DFT results

LaRhPdAu [Pmmm] / r2SCAN / colour CIELAB (L*): 76 / colour CIELAB (a*): 1 / colour CIELAB (b*): 1 / colour CIELAB (C*): 1
Co5Ni [Amm2] / r2SCAN / electrons per atom (filled shells, Co 3d): 7.8 / band centre from the Fermi level (filled shells, Co 3d): -2.77 eV / electrons per atom (filled shells, Ni 3d): 8.8 / band centre from the Fermi level (filled shells, Ni 3d): -2.50 eV